Simulation summary

When an O atom (bonded to 1 Ga and 3 Zn; 3.82 Å from the defect) at an O vacancy holding one H (charge -1; as H on metal; the missing O was bonded to 2 Ga and 1 Zn; nearest metals Zn at 1.8 Å, Ga at 1.9 Å, Ga at 2.1 Å, Zn at 2.7 Å and Ga at 3.4 Å) in amorphous Ga-Zn oxide (Ga:Zn = 1:2) is calculated with HSE06 on r2SCAN geometries (remark: such values missed their lab check; a learned potential made the glass; metals trap two of the electrons, and in HSE06 such forms are almost never as stable as charge +1), the ¹⁷O QCC (C_Q) is 2.39 MHz. We ran HSE06 on r2SCAN geometries on an O atom (bonded to 3 In and 1 Ga at 2.06 to 2.32 Å) in amorphous oxide with a metal composition of In:Ga:Zn = 3:1:1 (defect-free, melt-quenched sample 5) (remark: such values missed their lab check; a learned potential made the glass) and found that its ¹⁷O QCC (C_Q) is -1.38 MHz. We ran LAK on r2SCAN geometries on an O atom (neighbours In at 2.06 Å (which has 5 O), In at 2.08 Å (5 O), In at 2.09 Å (4 O); 2.54 Å from the defect) at an O vacancy with one H 3.3 Å away (charge -1; as H on metal; the missing O was bonded to 3 In and 1 Zn; the metals nearest to the vacant site are In at 1.8 Å, In at 1.9 Å, In at 2.0 Å, In at 3.4 Å and In at 3.5 Å) in amorphous In-Zn oxide (In:Zn = 2:1) (remark: such values missed their lab check; a learned potential made the glass; metals trap two of the electrons, and in HSE06 such forms are almost never as stable as charge +1) and found that its ¹⁷O QCC (C_Q) is 4.96 MHz and its quadrupolar asymmetry parameter η_Q is 0.17. We ran LAK on r2SCAN geometries on an O atom (bonded to 1 Ga and 2 Zn; 2.86 Å from the defect) at interstitial H (charge -1; as H on metal; nearest metals In at 1.8 Å, Zn at 2.1 Å, Ga at 2.7 Å, Zn at 3.1 Å and Ga at 3.5 Å) in amorphous oxide with a metal composition of In:Ga:Zn = 3:2:1 (remark: such values missed their lab check; a learned potential made the glass; usually not the lowest form at this charge) and found that its ¹⁷O QCC (C_Q) is 4.46 MHz. When an O atom (bonded to 3 Ga; 3.11 Å from the defect) at interstitial H (charge +1; as a hydroxyl; nearest metals Ga at 2.4 Å, Ga at 2.5 Å, Ga at 2.9 Å, Ga at 3.0 Å and Ga at 3.0 Å) in amorphous Ga-Zn mixed oxide with a molar Ga-to-Zn ratio of 5:1 is calculated with LAK on r2SCAN geometries (remark: such values missed their lab check; a learned potential made the glass), the ¹⁷O QCC (C_Q) is 4.40 MHz. We ran LAK on r2SCAN geometries on an O atom (bonded to 2 Ga and 2 Zn; 3.73 Å from the defect) at interstitial H (charge +1; as a hydroxyl; nearest metals Ga at 2.4 Å, Zn at 2.6 Å, Zn at 2.6 Å, Ga at 2.6 Å and Zn at 2.7 Å) in amorphous Ga-Zn oxide (Ga:Zn = 1:1) (remark: such values missed their lab check; a learned potential made the glass) and found that its ¹⁷O QCC (C_Q) is 3.57 MHz. When an O atom (of a hydroxyl; neighbours Ga at 1.84 Å (which has 5 O), Zn at 1.93 Å (4 O); H at 0.993 Å; 0.99 Å from the defect) at interstitial H (charge +1; as a hydroxyl; nearest metals Zn at 2.5 Å, Ga at 2.5 Å, Ga at 2.6 Å, Zn at 2.6 Å and Ga at 2.7 Å) in amorphous In-Ga-Zn oxide (In:Ga:Zn = 1:4:1) is calculated with HSE06 on r2SCAN geometries (remark: such values missed their lab check; a learned potential made the glass), the ¹⁷O QCC (C_Q) is 6.52 MHz and the quadrupolar asymmetry parameter η_Q is 0.81. When an O atom (bonded to 3 Ga at 1.84 to 2.01 Å) in Ga2O3 in the amorphous phase (defect-free, melt-quenched sample 6) is calculated with DFT-r2SCAN (remark: such values missed their lab check; a learned potential made the glass), the ¹⁷O QCC (C_Q) is 6.08 MHz and the quadrupolar asymmetry parameter η_Q is 0.17. We ran HSE06 on r2SCAN geometries on an O atom (bonded to 2 Ga and 1 Zn at 1.79 to 1.90 Å) in amorphous Ga-Zn mixed oxide with a molar Ga-to-Zn ratio of 2:1 (defect-free, melt-quenched sample 4) (remark: such values missed their lab check; a learned potential made the glass) and found that its ¹⁷O QCC (C_Q) is 5.72 MHz. We ran DFT-r2SCAN on an O atom (bonded to 2 In, 1 Ga and 1 Zn; 3.61 Å from the defect) at interstitial H (charge +1; as a hydroxyl; nearest metals In at 2.6 Å, Zn at 2.7 Å, In at 2.7 Å, Ga at 2.7 Å and In at 3.0 Å) in amorphous In-Ga-Zn oxide (In:Ga:Zn = 2:1:2) (remark: such values missed their lab check; a learned potential made the glass) and found that its ¹⁷O QCC (C_Q) is -3.29 MHz and its quadrupolar asymmetry parameter η_Q is 0.59. When an O atom (bonded to 3 In; 2.82 Å from the defect) at interstitial H (charge -1; as a hydroxyl; nearest metals In at 2.5 Å, In at 2.5 Å, In at 2.6 Å, In at 2.8 Å and In at 3.2 Å) in amorphous In-Ga mixed oxide with a molar In-to-Ga ratio of 3:1 is calculated with DFT-r2SCAN (remark: such values missed their lab check; a learned potential made the glass; metals trap two of the electrons, and in HSE06 such forms are almost never as stable as charge +1; includes a lasting rearrangement of the glass), the ¹⁷O QCC (C_Q) is 4.27 MHz and the quadrupolar asymmetry parameter η_Q is 0.49. We ran HSE06 on r2SCAN geometries on an O atom (bonded to 2 In, 1 Ga and 1 Zn; 2.67 Å from the defect) at an O vacancy with one H 4.1 Å away (charge +1; as H on metal; the missing O was bonded to 2 Ga and 1 Zn; the metals nearest to the vacant site are Zn at 2.0 Å, Ga at 2.5 Å, Ga at 3.3 Å, In at 3.6 Å and In at 3.7 Å) in a-InGaZnO4 at a low density of 4.75 g/cm³ (remark: such values missed their lab check; a learned potential made the glass; includes a lasting rearrangement of the glass) and found that its ¹⁷O QCC (C_Q) is -3.24 MHz. When an O atom (bonded to 2 In and 1 Ga; 2.91 Å from the defect) at interstitial H (charge -1; as a hydroxyl; nearest metals Ga at 2.5 Å, Ga at 2.6 Å, In at 2.7 Å, In at 3.2 Å and Ga at 3.2 Å) in amorphous In-Ga mixed oxide with a molar In-to-Ga ratio of 1:2 is calculated with HSE06 on r2SCAN geometries (remark: such values missed their lab check; a learned potential made the glass; metals trap two of the electrons, and in HSE06 such forms are almost never as stable as charge +1), the ¹⁷O QCC (C_Q) is 6.22 MHz. We ran HSE06 on r2SCAN geometries on an O atom (bonded to 1 In and 3 Zn; 2.02 Å from the defect) at an O vacancy (charge +2; the missing O was bonded to 2 In and 2 Zn; nearest metals Zn at 2.3 Å, Zn at 2.4 Å, In at 2.5 Å, In at 2.6 Å and Zn at 2.9 Å) in amorphous In-Zn oxide (In:Zn = 1:3) (remark: such values missed their lab check; a learned potential made the glass) and found that its ¹⁷O QCC (C_Q) is 1.96 MHz. When an O atom (neighbours In at 2.08 Å (which has 5 O), Zn at 2.11 Å (4 O), In at 2.20 Å (5 O), In at 2.36 Å (6 O); 2.85 Å from the defect) at an O vacancy (charge 0; the missing O was bonded to 2 In and 1 Zn; nearest metals Zn at 1.7 Å, In at 2.1 Å, In at 2.5 Å, Zn at 2.7 Å and In at 3.0 Å) in amorphous In-Zn mixed oxide with a molar In-to-Zn ratio of 5:1 is calculated with DFT-r2SCAN (remark: such values missed their lab check; a learned potential made the glass; it may ionize in a larger cell), the ¹⁷O QCC (C_Q) is 3.53 MHz and the quadrupolar asymmetry parameter η_Q is 0.65. We ran DFT-r2SCAN on an O atom (bonded to 1 In and 2 Ga; 2.94 Å from the defect) at an O vacancy holding one H (charge +1; as H on metal; the missing O was bonded to 2 In and 2 Ga; nearest metals Ga at 1.9 Å, In at 2.3 Å, Ga at 2.5 Å, In at 2.8 Å and Ga at 3.6 Å) in amorphous oxide with a metal composition of In:Ga:Zn = 2:3:1 (remark: such values missed their lab check; a learned potential made the glass) and found that its ¹⁷O QCC (C_Q) is 5.80 MHz and its quadrupolar asymmetry parameter η_Q is 0.17.